Computed values

According to r2SCAN+U, tetragonal SnZrMnO6 (P42nm) (T = 300 K) has a 3rd-order/2nd-order force ratio in percent for thermal displacements with classical statistics of 13, a percentage contribution of four-phonon processes to the scattering of heat-carrying phonons of 3 and a coherences' conductivity κC as a percentage of total lattice thermal conductivity of 3.
According to DFT (r2SCAN), corundum-type Mg4Ta2O9 (P-3c1) has a √⟨u_c²⟩ of Mg at 298 K of 0.076 Å, a square root of the mean-square displacement (MSD) of Mg along an axis normal to c at 298 K of 0.070 Å, a √⟨u_c²⟩ of Ta at 298 K of 0.051 Å, a square root of the mean-square displacement (MSD) of Ta along an axis normal to c at 298 K of 0.058 Å, a √⟨u_c²⟩ of O at 298 K of 0.074 Å and a square root of the mean-square displacement (MSD) of O along an axis normal to c at 298 K of 0.070 Å.
According to HSE06+SOC, electron transport in orthorhombic Ca2CO3F2 (Pbcn) has a Seebeck coefficient (1e+18 cm⁻³ doping, 300 K) of -726 μV/K, a Seebeck coefficient (1e+19 cm⁻³ doping, 300 K) of -528 μV/K, a Seebeck coefficient (1e+20 cm⁻³ doping, 300 K) of -330 μV/K and a Seebeck coefficient (1e+21 cm⁻³ doping, 300 K) of -140 μV/K.
At the HSE06+SOC level, holes in rhombohedral MgZrS3O12 (R3c) (remark: The holes are so heavy that they may hop rather than move in bands, which the calculation assumes) shows a maximum PF/τ at room temperature of 3.8 ×10¹⁰ W/(m K² s), a maximum PF/τ at 600 K of 5.5 ×10¹⁰ W/(m K² s) and a maximum PF/τ at 900 K of 5.5 ×10¹⁰ W/(m K² s).